* quartz (SiO2) (P3221), Ag-on-Si substitution (AgSi), N↑ − N↓ equivalent to 0 μB at q = -1 and 1 μB at q = -2: HSE06 mass-weighted displacement ΔQ between the charge states (-1/-2) 9.07 amu^½ Å, largest displacement of an atom between the charge states (-1/-2) 0.60 Å
* orthorhombic Hf0.5Zr0.5O2(100) on amorphous SiO2, O atom (bonded to 2 Hf at 2.08 to 2.17 Å and 1 Zr at 2.12 Å; 2.7 Å from the defect's centre; 1.9 Å into the orthorhombic Hf0.5Zr0.5O2 from the interface) at an O vacancy with added 2 F (charge 0; at the interface) in a stack: PBEsol ΔSCF on HSE06 geometries (remark: atoms' shifts narrowly missed their lab check; one small model of the interface; the alloy is an ordered stand-in) core-level O 1s binding-energy shift (relative to the mean line inside the orthorhombic Hf0.5Zr0.5O2 without the defect) -0.02 eV, initial-state part of the O 1s shift (relative to the mean line inside the orthorhombic Hf0.5Zr0.5O2 without the defect) -0.08 eV, final-state (screening) part of the O 1s shift (relative to the mean line inside the orthorhombic Hf0.5Zr0.5O2 without the defect) 0.06 eV
* bare Si0.5Ge0.5(100) slab with surface dimers buckled in a p(2 × 2) pattern, S atom (in F3S; bonded to 3 F, and to Ge of the surface) of reacted SF6 (split into F3S (on Ge), F (on Ge) and 2 × F (on Si)), at a coverage of 0.82/nm²: r2SCAN on r2SCAN+rVV10 geometries (remark: one random arrangement of the alloy; other products may be lower) Bader charge of S (ground state) 1.45 e
* Cu(iPr-amd) adsorbed on Al/Cu-terminated θ-CuAl2(101), iPr-amd: N,N'-diisopropylacetamidinate: detailed balance with unit sticking on RPBE//rev-vdW-DF2 (remark: the same calculation in rev-vdW-DF2 missed its lab check on binding energies) log10 of the desorption rate constant in s⁻¹ (200 °C) -7.1, log10 of the desorption rate constant in s⁻¹ (300 °C) -2.4, log10 of the desorption rate constant in s⁻¹ (400 °C) 0.9
* single-atom Al adsorbate on free-standing puckered GeS monolayer: r2SCAN+rVV10 with spin–orbit coupling (remark: the same atoms are lower as another defect; such values missed their lab check) transition level above valence band (+1/0) 1.21 eV, transition level below conduction band (+1/0) 0.75 eV, transition level relative to the vacuum level (+1/0) -4.12 eV, transition level above valence band (0/-1) 1.45 eV, transition level below conduction band (0/-1) 0.51 eV, transition level relative to the vacuum level (0/-1) -3.89 eV
* excess fluorine atom in a-TaN, energetically preferred site at half saturation, equilibrated with an ideal F2 gas reservoir, averaged over cells: PBEsol on rescaled r2SCAN geometries (remark: not checked against measurements; a most stable site has a host atom moved to another place, and a lower one may have been missed; a learned potential made the glass) log10 of the gas pressure in bar (25 °C) -119.3, log10 of the gas pressure in bar (100 °C) -93.6, log10 of the gas pressure in bar (400 °C) -48.2
* amorphous phase of GeSe, reaction Ge-Ge + H2 → Ge-H + H-Ge of one molecule with one Ge-Ge bond, at one 2.52 Å bond picked as typical, with the attacked Ge bonded to 4 Ge, and the leaving Ge to 2 Se and 2 Ge at angles of 85°, 114° and 120° to the bond: PBE0-D3(BJ) on r2SCAN+rVV10 geometries (remark: not checked against measurements; a learned potential made the glass) energy of the molecule beside the bond before it reacts (relative to the free gas and the empty glass) 0.08 eV
* a-InGaZnO (In:Ga:Zn = 3:1:2), O atom (bonded to 4 In; 3.72 Å from the defect) at an O vacancy (charge +2; the missing O was bonded to 1 In, 1 Ga and 1 Zn; nearest metals Zn at 1.8 Å, Ga at 2.0 Å, In at 2.6 Å, In at 3.3 Å and In at 3.4 Å): HSE06 on r2SCAN geometries (remark: such values missed their lab check; a learned potential made the glass; the structure isn't a minimum in HSE06) quadrupole coupling C_Q of ¹⁷O 5.35 MHz
* ZnF2 (101) surface, reaction Zn* + 2 F* + 2 Sn(acac)2(g) → Zn vacancy + Zn(acac)2(g) + 2 SnF(acac)(g) at a top Zn atom (originally bonded to 5 F), 1.32 nm² surface cell: ωB97M-V//r2SCAN+rVV10 (remark: r2SCAN+rVV10 missed its lab check on which materials etch) overall reaction energy per atom removed 2.15 eV
* second transition state in the aqueous cleavage of the Si-Si bond of SiF3-SiF3 (a cluster model of silicon) by water, 3 further explicit waters, in pure water, associative path; at this point: Si-O breaks and H transfer: ωB97M-V/SMD//B3LYP-D4 Si-Si Wiberg bond order (bond to the leaving group) 0.80, intrinsic atomic orbital charge on the central Si 1.61 e, intrinsic atomic orbital charge on the leaving Si 1.54 e
* amorphous HfO2 between Ti3AlC(001) electrodes, O atom (bonded to 4 Hf at 2.02 to 2.56 Å; 3.6 Å from the defect's centre; 3.3 Å into the amorphous HfO2 from the electrode's outer plane) at an O vacancy (3.8 Å into the amorphous HfO2 from the electrode's outer plane) in a stack: PBEsol ΔSCF on r2SCAN geometries (remark: atoms' shifts narrowly missed their lab check; one small model of the interface; the stack's own moments are left out) core-level O 1s binding-energy shift (relative to the same atom without the defect) -0.09 eV, initial-state part of the O 1s shift (relative to the same atom without the defect) -0.05 eV, final-state (screening) part of the O 1s shift (relative to the same atom without the defect) -0.04 eV
* AlN(0001), with OH on three in four of the top Al atoms and H2O on the rest, N atom (in C2H8N, which has no bond to the surface; bonded to 2 H and 2 C; donating 2 H bonds to O) of reacted HNMe2 (turned into C2H8N (with H from the slab, with no bond to the surface)), coverage 1.00 per nm²: r2SCAN on r2SCAN+rVV10 geometries (remark: the slab has an unscreened polarization field; the surface is metastable, as it has a lower form; other products may be lower) Bader charge of N (ground state) -1.21 e, Bader charge of N (with the core hole, counting its charge) -1.23 e, adsorbate's gain of Bader electrons with the core hole (which overstates the charge transfer) 0.15